Simulation summary

Compound	System	Theory	Remark	Change in adsorption energy from the clean surface (positive if weaker) [eV]
atomic O on O-precovered Ir(211) (7.7 O/nm²)	1.82 nm² cell	optB88-vdW//rev-vdW-DF2	the same calculation in rev-vdW-DF2 missed its lab check on clean surfaces; the clean surface's cell may differ in width	1.28
H2 adsorbed on Mo(110) precovered with 1.7 (Cp) per nm²	1.75 nm² cell	RPBE//rev-vdW-DF2	the same calculation in rev-vdW-DF2 missed its lab check on clean surfaces; it may split as it lands; the clean surface's cell may differ in width	0.03
atomic Ru adsorbed on Ru(0001) precovered with 1.9 C6H6 per nm²	1.59 nm² cell	RPBE//rev-vdW-DF2	the same calculation in rev-vdW-DF2 missed its lab check on clean surfaces; the clean surface's cell may differ in width	0.58
HCO on C-precovered Rh(111) (4.0 C/nm²)	1.01 nm² cell	r2SCAN+rVV10//rev-vdW-DF2	the same calculation in rev-vdW-DF2 missed its lab check on clean surfaces; an adsorbed state may be short-lived; the slab's lower magnetic state isn't used	0.24